DFT results

- reaction Cu(iPr-amd)* → Cu(CH3CH(CH2)NC(CH3)NCH(CH3)CH3)* + H* on Al-terminated θ-CuAl2(001) precovered with 21.9 Cu per nm², 1.83 nm² cell, iPr-amd: N,N'-diisopropylacetamidinate: optB88-vdW//rev-vdW-DF2 (remark: the same calculation in rev-vdW-DF2 missed its lab check on clean surfaces' barriers; the surface itself rearranges; counts from the reactant's rearranged layer; the top may be too high, as its layer is in a higher form than the reactant's; the layer is metastable; the clean surface was searched harder than the layer) energy of the transition state less that on the clean surface, both relative to the gas -0.20 eV
- reaction Rh(cod)(Cp)* → Rh(cyclo[CH2CH2CHCHCH2CHCHCH])(Cp)* + H* on Rh(111) precovered with 3.8 NH per nm², 1.57 nm² cell, cod: 1,5-cyclooctadiene: r2SCAN+rVV10//rev-vdW-DF2 (remark: the same calculation in rev-vdW-DF2 missed its lab check on clean surfaces' barriers; the slab's lower magnetic state isn't used; it binds differently on the clean surface) energy of the transition state less that on the clean surface, both relative to the gas 0.37 eV
- reaction Co(Cp)* → Co(cyclo[CCHCHCHCH])* + H* on Si-terminated CoSi2(111) precovered with 2.0 Co(Cp) per nm², 1.49 nm² cell: rev-vdW-DF2 (remark: this method missed its lab check on clean surfaces' barriers; only an estimate, as no saddle converged; the clean surface's cell may differ in width; it binds differently on the clean surface) energy of the transition state less that on the clean surface, both relative to the gas 0.42 eV
- the reaction ScI* → Sc* + I* on Al/Sc-terminated Al3Sc(111) precovered with 13.8 Al per nm², 1.16 nm² cell: r2SCAN+rVV10//rev-vdW-DF2 (remark: the same calculation in rev-vdW-DF2 missed its lab check on clean surfaces' barriers; the saddle has no imaginary mode on a rigid slab; the clean surface's value is doubtful) energy of the transition state less that on the clean surface, both relative to the gas 0.76 eV
- loss of one F atom from adsorbed MoF2 to the Mo(110) surface, leaving MoF* and F*, at a carbon precoverage of 10.7 atoms per nm², 1.12 nm² cell: RPBE//rev-vdW-DF2 (remark: the layer has a lower arrangement that the search missed; the surface itself rearranges; the layer rearranges into a higher form than its reference, and a lower one may exist; may include a further rebuilding of the surface; the saddle is mainly another motion than the bond's breaking) energy of the transition state less that on the clean surface, both relative to the gas -2.62 eV
- reaction NiCp2* → Ni(Cp)* + (Cp)* on Ni/Si-terminated NiSi(111) precovered with 1.9 (Cp) per nm², 1.54 nm² cell: rev-vdW-DF2 (remark: this method missed its lab check on clean surfaces' barriers; DFT didn't follow the whole path; the clean surface's value is doubtful) energy of the transition state less that on the clean surface, both relative to the gas 0.40 eV
- NH3(ad) → NH2(ad) + H(ad) on EtCp/Ir(111) (EtCp precoverage 1.2 × 10¹⁴ cm⁻²), 1.61 nm² cell: rev-vdW-DF2 (remark: this method missed its lab check on clean surfaces' barriers; the clean surface's cell may differ in width) energy of the transition state less that on the clean surface, both relative to the gas 0.15 eV
- Ni(CO)4* dissociation to Ni(CO)3* and CO* on Al–Ni-terminated NiAl(110) with an adlayer of 12.8 Al atoms nm⁻², 0.94 nm² cell: r2SCAN+rVV10//rev-vdW-DF2 (remark: the same calculation in rev-vdW-DF2 missed its lab check on clean surfaces' barriers; the saddle has no imaginary mode on a rigid slab; the surface itself rearranges; it binds differently on the clean surface) energy of the transition state less that on the clean surface, both relative to the gas 0.43 eV